DFT results

Formula; Space group; Case; Theory; Result
MoAl4; Cm, monoclinic; germanium replacing aluminum (Ge_Al) (site 1 of 7), substituted fraction x = 1/24; HSE06; D(E) averaged from about 0.4 eV below to about 0.4 eV above E_F 0.197 states/eV per atom
W; Im-3m; La substituting for W, 3.12% La; HSE06; D(E) averaged from about 0.4 eV below to about 0.4 eV above E_F 0.348 states/eV per atom
ε-tantalum(III) nitride; P-62m, hexagonal; silver replacing tantalum (Ag_Ta) (3-fold site), with 16.7% silver; r2SCAN; D(E) averaged from about 0.4 eV below to about 0.4 eV above E_F 0.315 states/eV per atom
Sr3Ti2AlO9; P-3m1, trigonal; neutral oxygen vacancy (V_O) (next to 2 Ti), calculated in a cell of 45 atoms; PBEsol; D(E) averaged from about 0.4 eV below to about 0.4 eV above E_F 0.276 states/eV per atom
La2Ir4GaSi3; C222, orthorhombic; -; HISS; D(E) averaged from about 0.4 eV below to about 0.4 eV above E_F 0.431 states/eV per atom
NbW3S3Se5; Cm; neutral Se vacancy (site 5 of 5), 24-atom cell; HSE06+D3(BJ); D(E) averaged from about 0.4 eV below to about 0.4 eV above E_F 0.119 states/eV per atom
Zr5AgIn3; P63/mcm; neutral In-on-Ag antisite, 36-atom cell; r²SCAN+SOC; D(E) averaged from about 0.4 eV below to about 0.4 eV above E_F 0.847 states/eV per atom
TaIr; Pmma, orthorhombic; calcium replacing tantalum (Ca_Ta) (site 1 of 2), substituted fraction x = 1/12; PBEsol; D(E) averaged from about 0.4 eV below to about 0.4 eV above E_F 0.774 states/eV per atom
SrPt3Si2; P6/mmm, hexagonal; -; r²SCAN+rVV10+SOC; D(E) averaged from about 0.4 eV below to about 0.4 eV above E_F 0.462 states/eV per atom
GaAlO2; R-3m; F substituting for O, 1 in 14; PBEsol; D(E) averaged from about 0.4 eV below to about 0.4 eV above E_F 0.101 states/eV per atom
WAl5; P6_322, hexagonal; niobium replacing tungsten (Nb_W), substituted fraction x = 1/6; TPSS; D(E) averaged from about 0.4 eV below to about 0.4 eV above E_F 0.188 states/eV per atom
ZrI2Cl; Amm2, orthorhombic; fluorine replacing chlorine (F_Cl), with 12.5% fluorine; rVV10; D(E) averaged from about 0.4 eV below to about 0.4 eV above E_F 0.587 states/eV per atom
WPt6Ag; P4/mmm, tetragonal; neutral platinum vacancy (V_Pt) (next to 8 Pt and 4 W), calculated in a cell of 32 atoms; PBEsol; D(E) averaged from about 0.4 eV below to about 0.4 eV above E_F 0.700 states/eV per atom
Ba2Ga3Al4Ge; P-4m2; -; r²SCAN+rVV10; D(E) averaged from about 0.4 eV below to about 0.4 eV above E_F 0.238 states/eV per atom
Fe6CSi2; P-62m, hexagonal; indium replacing silicon (In_Si), substituted fraction x = 1/6; r2SCAN; "D(E) averaged from about 0.4 eV below to about 0.4 eV above E_F 0.449 states/eV per atom; DOS spin polarization near E_F -54.82 %; total spin moment per cell 39.49 μB; maximum site-projected spin moment 2.525 μB"
Ti4C3N; Pm-3m; neutral C-on-N antisite, 32-atom cell; r2SCAN; D(E) averaged from about 0.4 eV below to about 0.4 eV above E_F 0.211 states/eV per atom